Simulation summary

We ran r2SCAN+rVV10 on the etch step CHF3(g) → CHF2 (on 1 O) + F (on 1 W) (CHF3 breaking its C-F bond) on clean (001) facet of m-WO3 (1.08 nm² surface cell) and found that its interatomic F-C distance in the activated complex (bond cleaved by the reaction) is 2.21 Å and its ω_imag at the TS, lower bound on its absolute value is 279 cm⁻¹. We ran r2SCAN+rVV10 on the etch step CH3F(g) → CH3 (on 1 As) + F (on 1 In) (CH3F breaking its C-F bond) on bare InAs(110) (1.57 nm² cell) and found that its fluorine–carbon separation in the transition state for the bond that breaks is 1.84 Å and its lower bound on the wavenumber of the unstable (imaginary) mode at the TS is 480 cm⁻¹.